First-principles data

* Bi$_{2}$Sr$_{5}$Te$_{2}$ (space group R3): r2SCAN+rVV10 formation energy -1.46 eV/atom
* Zn$_{8}$Sr$_{7}$BaO$_{16}$(11-1) (space group Pm): DFT-r2SCAN specific surface energy 1.01 J m⁻²
* LiPd2Al (space group I4/mmm): r2SCAN+rVV10 bulk modulus B$_{0}$ 137 GPa
* B20 cobalt monosilicide, isolated Ga solute atom: DFT-r2SCAN E$_{sol}$(Ga_Si) -0.15 eV, solution energy of Ga on the Si site at saturation 0.23 eV, volume change per Ga atom substituting for Si 3.0 Å³
* Th$_{3}$La$_{5}$Ge$_{6}$(10-1) (space group P1): DFT-r2SCAN specific surface energy 1.04 J m⁻²
* CoRb$_{3}$Se$_{3}$ (space group Cmce): r2SCAN+rVV10 bulk modulus B$_{0}$ 20 GPa
* Al$_{4}$CuLi$_{2}$Si$_{2}$ (space group I4/mmm): DFT-r2SCAN net magnetization 0.00 Bohr magnetons per atom
* VAg$_{2}$CsSe$_{3}$S (space group C2): DFT-r2SCAN formation energy -0.73 eV/atom
* MgCa$_{5}$Li$_{8}$Si$_{4}$N$_{12}$(10-1) (space group C2/m): DFT-r2SCAN E$_{vac}$ − E$_{VBM}$ 3.42 eV
* Zn$_{9}$CuNi$_{12}$RbSb$_{2}$ (space group Pmm2): DFT-r2SCAN formation energy -0.21 eV/atom
* Ga$_{8}$In$_{9}$Cu$_{18}$GdO$_{36}$ (space group P-3m1): DFT-r2SCAN formation energy -1.42 eV/atom
* Al$_{3}$Zn$_{2}$Pt$_{3}$LiK (space group P4/nmm): r2SCAN+rVV10 bulk modulus B$_{0}$ 44 GPa